Calculated properties

Q: What does r²SCAN+rVV10 give for NpTeSe (#71)?
A: The bulk modulus B_0 is 55 GPa.

Task: estimate the r²SCAN+U result for CsMn2F6 (#227).
Answer: maximum magnetic moment on an individual atom 3.87 μB, J_s 0.71 T and magnitude of the spin polarization at the Fermi level 100 %